First-principles data

Within GGA-PBEsol, the (101) surface of Au2ZnAt4 (I-42m) (5.7 Å film) is found to have a valence band maximum below the vacuum level of 5.18 eV. BaRh2Zn2(100) surface (#139) (11.2 Å film) was studied in HSE06, where its calculated VBM–CBM gap equals 0.00 eV.